Computed values

formula	space group	case	functional	remark	result
CaCuO<sub>2</sub>	P4/mmm	vanadium-on-Cu substitution, substitution level 1/8	HSEsol	-	net spin magnetic moment per cell 0.070 Bohr magnetons; largest local spin magnetic moment μ<sub>spin</sub> 0.617 Bohr magnetons
ordered BeSe<sub>0.5</sub>Te<sub>0.5</sub>	I-42d	Bi-on-Te substitution (Bi<sub>Te</sub>), substitution level 1/16	DFT-r2SCAN	-	net spin magnetic moment per cell 1 Bohr magnetons; largest local spin magnetic moment μ<sub>spin</sub> 0.185 Bohr magnetons
Ti<sub>4</sub>AgCu<sub>3</sub>Al<sub>4</sub>	Amm2	neutral vacant Al site (Va<sub>Al</sub>) (next to 1 Ag, 2 Al, 3 Cu and 6 Ti), 36 atoms per supercell	DFT-HSE06	doubtful	net spin magnetic moment per cell 18.08 Bohr magnetons
Cu<sub>3</sub>Mo<sub>2</sub>O<sub>9</sub>	P-1	Se-on-Cu substitution (Se<sub>Cu</sub>) (site 1 of 3), substitution level 1/6	vdW-DF	-	net spin magnetic moment per cell 1.002 Bohr magnetons; largest local spin magnetic moment μ<sub>spin</sub> 0.324 Bohr magnetons
CsLiZrF<sub>6</sub>	P312	neutral Li self-interstitial (Li<sub>i</sub>), 27 atoms per supercell	DFT-r2SCAN	-	net spin magnetic moment per cell 1 Bohr magnetons
BaZrAs<sub>2</sub>O<sub>8</sub>	P-3	Ti-on-As substitution (Ti<sub>As</sub>), substitution level 1/6	PBEsol+U	-	net spin magnetic moment per cell 1 Bohr magnetons; largest local spin magnetic moment μ<sub>spin</sub> 0.458 Bohr magnetons
BaSr<sub>3</sub>Zr<sub>4</sub>O<sub>12</sub>	Pm	La-on-Zr substitution (La<sub>Zr</sub>) (site 1 of 2), substitution level 1/8	r2SCAN+D3(BJ)-ATM	-	net spin magnetic moment per cell 1 Bohr magnetons; largest local spin magnetic moment μ<sub>spin</sub> 0.165 Bohr magnetons
RaSrBr<sub>4</sub>	R-3m	neutral vacant Br site (Va<sub>Br</sub>) (10-fold site), 24 atoms per supercell	TASK	-	net spin magnetic moment per cell 0.997 Bohr magnetons; largest local spin magnetic moment μ<sub>spin</sub> 0.049 Bohr magnetons